DFT results

HSE06 predicts that gallogermanate iodide sodalite (Na4Ga3Ge3O12I) has a calculated direct band gap of 4.27 eV, a calculated electronic band gap Eg with SOC included of 3.99 eV and a calculated minimum direct band gap with spin-orbit coupling of 3.99 eV.
r2SCAN gives ScZrSi2 in Amm2 a λ_dip (reflectance) of 560 nm and a R at the reflectance dip of 44 %.
r2SCAN predicts that Mg7Sb in Fm-3m has a λ_dip (reflectance) of 670 nm and a R at the reflectance dip of 70 %.
r2SCAN gives Mn2TiGa in P4/mmm a resistivity × MFP, worst axis of 24.6 ×10⁻¹⁶ Ω m² and a spin polarization of the current of 13 %.
r2SCAN predicts that La2Cu4AsP3 in P-4m2 has an ε″ (interband, 0.5 eV) of 15, an ε″ (interband, 0.75 eV) of 11, an ε″ (interband, 1 eV) of 12, an ε″ (interband, 1.25 eV) of 13, an ε″ (interband, 1.5 eV) of 11 and an ε″ (interband, 2 eV) of 19.
r²SCAN+rVV10 gives La6SbAs2Te3 in C2/m a bulk modulus B of 63 GPa.
r2SCAN predicts that Sc2AsO2 in I4/mmm has a bulk modulus B of 98 GPa.
r2SCAN predicts that Ac2CuSbS5 in Cmc21 has a Cu–S nearest-neighbor distance of 2.33 Å, a Sb–S nearest-neighbor distance of 2.51 Å and an Ac–S nearest-neighbor distance of 2.98 Å.